At the DD-PBE0 on HSE06 geometries level, interstitial Ti in zinc-blende GaAs (space group F-43m) (charge +1, spin 3/2, about Td symmetry, nucleus: As with 4 Ga at 2.45 to 2.46 Å, 6.34 Å from the atom with the most spin, mean of 24 alike) (remark: the isotropic part lacks core polarization) shows a ⁷⁵As isotropic hfcc of 3.11 MHz and a ⁷⁵As dipolar hyperfine coupling A_dip (A∥ = A_iso + 2A_dip) of 0.26 MHz.